crystal	space group	system	method	magnetic moment [μB per atom]
Ni<sub>4</sub>Ag<sub>5</sub>	I4/mmm, No. 139	-	DFT-r2SCAN	0.26
GdPdAl	P-62m, No. 189	-	DFT-r2SCAN	2.46
IrCo5	P-62m	-	DFT-PBEsol	1.33
CmO<sub>2</sub>	Fm-3m, No. 225	(111) face, 9.3 Å thick	DFT-HSE06	2.00
IrCoNiAl3	Amm2	(010) surface, 8.2 Å film	DFT-PBEsol	0.00
Rh<sub>4</sub>CoNi<sub>4</sub>	I4/mmm, No. 139	-	DFT-r2SCAN	0.90
Co<sub>5</sub>Ni<sub>2</sub>	-	thin film exposing the (001) face, thickness ≈ 11 Å, indexed as {210} in the underlying cubic cell, Ru substituted for the outermost Co	SOGGA	1.35
TiNiSi-type MnCoGe	-	(010) face, 7.4 Å thick	DFT-r2SCAN	1.59
Mn<sub>4</sub>CuAl<sub>5</sub>	P4/mmm, No. 123	(110) face, 5.8 Å thick	DFT-HSE06	1.35
VCu<sub>3</sub>O<sub>6</sub>	Cmc2<sub>1</sub>, No. 36	-	DFT-r2SCAN	0.20
FePdAl<sub>2</sub>	P4/mmm, No. 123	(110) face, 8.3 Å thick	BEEF-vdW	0.15
NiTi<sub>2</sub>O<sub>5</sub>	Cmcm, No. 63	(001) face, 4.9 Å thick	DFT-PBEsol	0.25